crystal & space group & method & result \\
\hline
PuCoBaO$_6$ & No. 163 & r2SCAN+U & site moments (Pu) 1.20 μB; site moments (O) -0.07 μB \\
Pd$_{14}$MnNb & No. 123 & r2SCAN & site moments (Nb) -0.11 μB; site moments (Mn) 4.17 μB \\
RhMnV$_2$ & No. 123 & r2SCAN & site moments (V) 1.69 μB; site moments (Mn) -2.70 μB; site moments (Rh) -0.04 μB \\
NaPuSiS4 & P-1 & r2SCAN & site moments (Pu) 4.75 μB \\
WCrLaCaO$_6$ & No. 7 & r2SCAN+U & site moments (Cr) 2.33 μB; site moments (W) -0.86 μB \\
Al$_6$AuGd$_2$Si$_4$ & No. 166 & r2SCAN & site moments (Gd) 7.08 μB \\
Cu$_5$Pt$_4$Ni$_4$ & No. 87 & r2SCAN & site moments (Ni) 0.89 μB; site moments (Pt) 0.18 μB \\
CrCu$_2$Tl$_2$Se$_4$ & No. 12 & r2SCAN & site moments (Cu) -0.04 μB; site moments (Cr) 2.99 μB \\
Ni3Pt & Pmmn & r2SCAN & site moments (Pt) 0.41 μB \\
Mn$_2$Tl$_3$RbCl$_9$ & No. 164 & r2SCAN+U+rVV10 & site moments (Mn) 4.14 μB \\
PaMgF$_6$ & No. 87 & r2SCAN & site moments (Pa) 0.79 μB \\
Re$_2$NiRa$_4$O$_{12}$ & No. 166 & r2SCAN+U & site moments (Ni) 1.75 μB \\